- cubic diamond (carbon), substitutional beryllium next to substitutional oxygen, charge -1, spin 1/2, about Cs symmetry, nucleus: C with 4 C at 1.53 to 1.55 Å, 2.32 Å from the atom with the most spin, mean of 2 alike: DD-PBE0 on HSE06 geometries isotropic ¹³C hyperfine coupling a 42.8 MHz, axial ¹³C hyperfine coupling b (A∥ = a + 2b) 4.43 MHz, net spin on the atom (in its Voronoi cell) 0.038 electrons
- 4H-SiC in P63mc, F on C's site next to P on C's site, 4H polytype, charge +1, spin 1/2, on the quasi-cubic site of C and the quasi-cubic site of C, about C1 symmetry, nucleus: C with 4 Si at 1.88 to 1.89 Å, 4.95 Å from the atom with the most spin: DD-PBE0 on HSE06 geometries isotropic ¹³C hyperfine coupling a 27.5 MHz, axial ¹³C hyperfine coupling b (A∥ = a + 2b) 4.00 MHz, net spin on the atom (in its Voronoi cell) 0.036 electrons